Computed values

- trigonal Sc<sub>2</sub>N [#164], on the lattice of Sc2O: HSE (remark: without LO-TO splitting) highest-frequency Γ mode without LO–TO splitting 460 cm⁻¹
- MgTi4AlC2 [P-6m2]: GGA-PBEsol (remark: without LO-TO splitting) highest-frequency Γ mode without LO–TO splitting 656 cm⁻¹